First-principles data

Calculations on GeSb₃ in #166 with r2SCAN+rVV10 yield a heat of formation of 0.11 eV/atom.
Calculations on a random alloy of Co0.233Rh0.767Al in Pm-3m with r2SCAN yield a heat of formation of -1.01 eV/atom.